{"formula": "amorphous Si3N4 with 4.3 NH2 and 4.3 NH per nm²", "case": "reaction NH2* + HCOOH → O2CH* + NH3, 1.16 nm² cell, gas at 10 Pa", "xc": "transition-state theory on r2SCAN+rVV10", "remark": "this method missed its lab check on sticking probabilities; its edge-sharing tetrahedra may be unusually reactive; one patch of a glass that a learned potential made; the slab has a lower form", "Arrhenius activation energy of the reaction from the adsorbed state (250 °C) [eV]": 0.96, "log10 of the prefactor of the reaction from the adsorbed state in s⁻¹ (250 °C)": 13.5, "log10 of the rate constant of the reaction from the adsorbed state in s⁻¹ (250 °C)": 4.3, "log10 of the reverse rate constant in s⁻¹ (250 °C)": 5.1, "log10 of the reaction probability per collision (250 °C)": -4.0}
{"formula": "La + Au system (two neutral atoms in free space)", "case": "lowest-energy state found, with respect to the isolated atoms", "xc": "scalar-relativistic MP2", "remark": "not checked against measurements", "interaction energy (1.6 Å apart) [eV]": 21.36, "interaction energy (1.8 Å apart) [eV]": 7.241, "interaction energy (2 Å apart) [eV]": 0.941, "interaction energy (2.2 Å apart) [eV]": -1.820, "interaction energy (2.4 Å apart) [eV]": -3.181}
{"formula": "bare GaN(10-10)", "case": "ordered monolayer of the thiol C8H18S (R-SH → RS* + H*, R = octyl, H* on a surface anion), 3.04 molecules per nm², 1 per cell", "xc": "r2SCAN+rVV10 on rev-vdW-DF2 geometries", "remark": "not checked against measurements", "reaction energy per molecule (from the uncoated surface and the gas, negative if favourable) [eV]": -3.59}
{"formula": "amorphous SiO₂ film surface with an areal OH density of 4.1/nm²", "case": "WF6 adsorbed on a full inhibitor layer of bis(dimethylamino)dimethylsilane (bound by SiMe2(NMe2)2 + H* → SiC4H12N* + C2H7N; 2.1 per nm²), less one molecule per cell,, cell footprint 1.45 nm²", "xc": "transition-state theory on HSE06-D3(BJ)//r2SCAN+rVV10", "remark": "not checked against measurements; one patch of a glass that a learned potential made; the reference layer relaxed to a lower form; the slab has a lower form; with estimated vibrations", "log10 of the rate constant of molecular desorption in s⁻¹ (250 °C)": 11.7, "log10 of the rate constant of molecular desorption in s⁻¹ (400 °C)": 12.6, "log10 of the rate constant of molecular desorption in s⁻¹ (550 °C)": 13.1}
{"formula": "ordered Sc₀.₁₂₅Al₀.₈₇₅N", "sg": "Cm", "case": "Co substitutional on Sc, alloy with ordered site occupancies", "xc": "r2SCAN with HSE06 band edges", "remark": "such peaks were too low in GaN; this method missed its lab check on levels", "emission peak if radiative (hole capture at charge -1) [eV]": 2.18}
{"formula": "3C-SiC", "sg": "F-43m", "case": "Cr on Si's site, with the pure elements as reservoirs", "xc": "HSE06", "remark": "a hybrid suits this metal reservoir poorly; not checked against measurements", "formation energy with Fermi level in mid gap [eV]": 2.66, "most stable charge with Fermi level in mid gap [e]": 0.00, "formation energy with Fermi level at valence band top (charge +1) [eV]": 2.51, "formation energy with Fermi level at valence band top (charge 0) [eV]": 2.66}
{"formula": "gaseous Cu(acac)(SMe2)", "case": "name: (acetylacetonato)(dimethyl sulfide)copper", "xc": "B2GP-PLYP-D3(BJ)//ωB97X-D3(BJ)", "remark": "not checked against measurements; the double hybrid and the other functionals disagree", "vertical ionization energy [eV]": 8.09, "adiabatic ionization energy [eV]": 7.38}
{"formula": "Σ37 (610)[001] symmetric tilt grain boundary in diamond-cubic Ge", "xc": "r2SCAN", "remark": "not checked against measurements; may depend on the cell's size", "work of separation to the crystal's plain, relaxed faces [J/m²]": 1.74}
{"formula": "an isolated pair of neutral Be and Os atoms", "case": "lowest electronic state found, positive if the Os end is positive", "xc": "scalar-relativistic r2SCAN", "dipole moment (1.6 Å apart) [D]": 0.75, "dipole moment (1.8 Å apart) [D]": 1.30}
{"formula": "gaseous SnCl3(NCO)", "case": "name: trichloro(isocyanato)tin", "xc": "ωB97M-V without VV10//ωB97X-D3(BJ)", "remark": "not checked against measurements", "mean static electronic polarizability [Å³]": 14.5}
{"formula": "amorphous mixed oxide of indium, gallium and zinc in the atomic proportions 2:1:1", "case": "Zn atom (bonded to 3 O; to 4 O without the defect; 3.80 Å from the defect) at an O vacancy holding two H (charge +2; as one H on metal and a hydroxyl; the missing O was bonded to 2 In and 2 Zn; nearest metals Zn at 1.9 Å, In at 2.2 Å, In at 2.2 Å, Zn at 2.6 Å and Zn at 3.5 Å)", "xc": "HSE06 on r2SCAN geometries", "remark": "such values missed their lab check; a learned potential made the glass", "quadrupole coupling C_Q of ⁶⁷Zn [MHz]": 52.1}
{"formula": "CaF2", "sg": "Fm-3m", "case": "interstitial As, with the pure elements as reservoirs", "xc": "r2SCAN with HSE06 band edges", "remark": "a lower state may be missing; not checked against measurements", "formation energy with Fermi level in mid gap [eV]": 5.94, "most stable charge with Fermi level in mid gap [e]": 2}
{"formula": "amorphous mixed oxide of indium, gallium and zinc in the atomic proportions 3:1:1", "case": "In atom (bonded to 4 O; to 5 O without the defect; 2.16 Å from the defect) at an O vacancy (charge 0; the missing O was bonded to 2 In and 2 Zn; nearest metals In at 1.7 Å, Zn at 2.1 Å, In at 2.2 Å, Zn at 2.6 Å and Ga at 3.2 Å)", "xc": "r2SCAN", "remark": "not checked against measurements; a learned potential made the glass; with the core hole its sign may differ", "initial-state In 1s binding-energy shift (relative to its element's mean in the defect-free film) [eV]": 0.80, "initial-state In 1s binding-energy shift (relative to the same atom without the defect) [eV]": 0.42}
{"formula": "Zn_W in a-W₂N", "case": "averaged over the different sites", "xc": "r2SCAN", "remark": "a learned potential made the glass", "Bader charge of Zn [e]": -0.06, "Bader volume of Zn [Å³]": 12.7, "magnetic moment of Zn [μB]": 0.0, "distance from Zn to its nearest atom [Å]": 2.47}
{"formula": "InGaZnO₄ (indium gallium zinc oxide)", "sg": "P2/m", "case": "interstitial Ga, Ga and Zn ordered in rows, charge +2, spin 1/2, about Cs symmetry, nucleus: O with 1 Ga at 2.00 Å and 3 In at 2.12 to 2.21 Å, 2.12 Å from the atom with the most spin", "xc": "DD-PBE0 on HSE06 geometries", "remark": "this charge is never the stable one", "isotropic ¹⁷O hyperfine coupling a [MHz]": -63.4, "axial ¹⁷O hyperfine coupling b (A∥ = a + 2b) [MHz]": -10.2, "quadrupole coupling eQVzz/h of ¹⁷O [MHz]": -1.77, "net spin on the atom (in its Voronoi cell) [electrons]": 0.065}
{"formula": "Al₃Nb (niobium trialuminide)", "sg": "I4/mmm", "case": "O interstitial, D0₂₂ phase", "xc": "PBEsol", "remark": "not checked against measurements", "formation energy relative to that of O's most stable site (extreme Al-rich limit, where a native defect costs no energy) [eV]": 1.84, "formation energy relative to that of O's most stable site (extreme Nb-rich limit, where a native defect costs no energy) [eV]": 0.00, "formation energy relative to that of O's most stable site (chemical potentials midway between their two extremes) [eV]": 0.30}
{"formula": "Cu₂O(100) with 5.6 bridging OH/nm² (model of native copper oxide)", "case": "reaction O-H* + Ru(dmpd)2 → O-Ru(dmpd)* + Hdmpd (Ru(dmpd)2 = bis(2,4-dimethylpentadienyl)ruthenium), cell footprint 1.43 nm²", "xc": "r2SCAN+rVV10", "length of the new Ru-O bond in the product [Å]": 2.01}
{"formula": "amorphous mixed oxide of indium, gallium and zinc in the atomic proportions 1:2:1", "case": "O atom (neighbours Ga at 1.84 Å (which has 4 O), Ga at 1.86 Å (4 O), Zn at 1.89 Å (4 O); 2.48 Å from the defect) at an O vacancy (charge +2; the missing O was bonded to 3 Ga; nearest metals Ga at 2.5 Å, Ga at 2.7 Å, Ga at 3.3 Å, Zn at 3.3 Å and Zn at 3.4 Å)", "xc": "LAK with a full core hole on r2SCAN geometries", "remark": "such values missed their lab check; a learned potential made the glass; includes a lasting rearrangement of the glass", "shift of the onset of the O K-edge absorption (relative to the same atom without the defect) [eV]": 0.08, "shift of the centroid of the O K-edge absorption (relative to the same atom without the defect) [eV]": -0.29}
{"formula": "gaseous B(OtBu)3", "xc": "PBE0-D3(BJ)", "B-O distance (centre to ligand) [Å]": 1.365, "intrinsic atomic orbital charge on the central B [e]": 0.64, "Bader charge on the central B [e]": 2.38}
{"formula": "palladosilicide (dipalladium silicide)", "case": "(0001)-oriented single crystal, current direction [11-20], completely diffuse boundary scattering at the surfaces", "xc": "r2SCAN + a Boltzmann size-effect model", "remark": "not checked against measurements; its bulk resistivity comes from a calculation that missed its lab check; the phonons aren't converged", "thin-film resistivity at 295 K (5 nm thick) [μΩ cm]": 53.4, "thin-film resistivity at 295 K (10 nm thick) [μΩ cm]": 38.9, "thin-film resistivity at 295 K (20 nm thick) [μΩ cm]": 31.4}
{"formula": "O vacancy in the interfacial region of orthorhombic Hf₀.₅Zr₀.₅O₂(100) on amorphous SiO₂", "case": "0.6 Å into the amorphous SiO2 from interface 1, total charge +1, reaction: H in the O vacancy → the vacancy + H on a nearby anion", "xc": "HISS + transition-state theory with a kT/h prefactor", "remark": "one path at one site in one model; not checked against measurements", "log10 of the zero-point-corrected forward rate per second (at 125 °C)": -18.9, "log10 of the zero-point-corrected forward rate per second (at 400 °C)": -5.7, "log10 of the zero-point-corrected reverse rate per second (at 125 °C)": 8.1, "log10 of the zero-point-corrected reverse rate per second (at 400 °C)": 10.3}
{"formula": "clean W(110)", "case": "tetraisopropoxohafnium adsorbed on a full inhibitor layer of aniline (bound by aniline → C6H6N* + ½ H2; 2.0 per nm²), less one molecule per cell,, cell footprint 1.48 nm²", "xc": "transition-state theory on rev-vdW-DF2//r2SCAN+rVV10", "remark": "not checked against measurements; with estimated vibrations", "Arrhenius activation energy of molecular desorption (250 °C) [eV]": 2.82, "log10 of the rate constant of molecular desorption in s⁻¹ (150 °C)": -11.0, "log10 of the rate constant of molecular desorption in s⁻¹ (250 °C)": -4.5, "log10 of the rate constant of molecular desorption in s⁻¹ (350 °C)": -0.2}
{"formula": "SiF₄* ⟶ SiF₃* + F* at the Si-terminated (011) facet of PtSi (lattice constants b < a < c)", "xc": "RPBE//rev-vdW-DF2", "energy of the transition state relative to the gas-phase reactant [eV]": 1.15}
{"formula": "C₃H₈NO₃⁺ dissolved in water", "case": "singlet, protonated at alcohol O, amine N and carboxyl O; ligand, in any protonation state: L-serinate", "xc": "B3LYP-D4/C-PCM with 12 explicit outer waters", "mean number of hydrogen bonds donated to the outer waters": 5, "mean number of hydrogen bonds accepted from the outer waters": 2.3}
{"formula": "the gas-phase reaction AlH2(CH3CH(CH3)O) → AlH2(CH3CHO) + CH3", "xc": "a collision-limit estimate on ωB97M(2)//PBE0-D3(BJ) with Lindemann falloff", "remark": "not checked against measurements", "log10 of an upper bound on the rate constant in s⁻¹ (300 °C, in 100 Pa of N2)": -13.7}
{"formula": "unsupported 8-cation-layer (111) slab cleaved from ferroelectric o-ZrO₂ (Pca21)", "case": "polar axis [001], no adsorbates", "xc": "one-shot HSE06 on r2SCAN+rVV10 orbitals and geometries", "remark": "not checked against measurements", "energy of the crystal that it was cut from relative to the bulk monoclinic (P21/c) phase [meV per cation]": 62.4}
{"formula": "HfO2", "sg": "P42/nmc", "case": "In on Hf's site", "xc": "r2SCAN", "distance from the In atom to its nearest neighbour, O (charge -1) [Å]": 2.11, "displacement of the In atom from the lattice site (charge -1) [Å]": 0.01, "distance from the In atom to its nearest neighbour, O (charge -3) [Å]": 2.48, "displacement of the In atom from the lattice site (charge -3) [Å]": 0.00}
{"formula": "a shorted capacitor of wurtzite GaN (0001) between Ti-ended TiB2(0001) electrodes", "case": "8 cation planes thick, AlB2-type TiB2 strained to fit the film, abrupt single-domain model", "xc": "r2SCAN+rVV10", "remark": "not checked against measurements; the electrode is strained by up to 5.2%; carriers spilled into the film in r2SCAN+rVV10, so barriers and fields reflect a pinned band edge, not the interface", "out-of-plane polarization in the film's middle as a share of the bulk's [%]": 102}
{"formula": "the gas-phase abstraction RhCl(PF3)2 + SiCl3 → Rh(PF3)2 + SiCl4", "xc": "ωB97X-D3(BJ)", "Rh-Cl distance (reacting bond in the first reactant) [Å]": 2.26, "Rh-Cl Mayer bond order (reacting bond in the first reactant)": 0.86, "Hirshfeld charge on the Rh in the first reactant [e]": 0.13}
{"formula": "reactant complex of the gas-phase ligand exchange Cu(iPr-amd) + AlH(CH3)2 → CuH + Al(iPr-amd)(CH3)2", "case": "singlet; iPr-amd: N,N'-diisopropylacetamidinate", "xc": "PBE0-D3(BJ)//ωB97X-D3(BJ)", "remark": "not checked against measurements", "enthalpy at 298 K relative to the separated reactants [kJ/mol]": -241.3}
{"formula": "reaction Ni(Me-amd)2(g) + 3 SiH2Cl2(g) → NiSi(s) + 2 CH3NC(CH3)NCH2(g) + 2 SiHCl3(g) + 3 H2(g)", "case": "Me-amd: N,N'-dimethylacetamidinate", "xc": "r2SCAN+rVV10//rev-vdW-DF2", "remark": "this method missed its lab check, putting depositions too far uphill", "electronic reaction energy [eV]": 0.91, "reaction free energy with each gas at 1 bar (200 °C) [eV]": -1.21, "reaction free energy with each gas at 1 bar (300 °C) [eV]": -1.57, "reaction free energy with each gas at 1 bar (400 °C) [eV]": -1.94}
{"formula": "reaction Al(CH3CH(CH3)O)(C2H5)2* → Al(CH3CH(CH3)O)(C2H5)* + C2H5* on Al-terminated γ-TiAl(110)", "xc": "r2SCAN+rVV10//rev-vdW-DF2", "remark": "the same calculation in rev-vdW-DF2 missed its lab check; the slab's lower magnetic state isn't used", "activation barrier from the adsorbed reactant [eV]": 0.07, "energy of the transition state relative to the gas-phase reactant [eV]": -2.22}